[GGA-PBE] K3TaTe4 [No. 36]: average volume per atom = 41.0 Å³/atom